First-principles data

r2SCAN meta-GGA predicts that Pd3Te2 (Cmcm) has a K_0 of 115 GPa. r2SCAN meta-GGA predicts that CoNiPt2 (P4/mmm) has a K_0 of 228 GPa.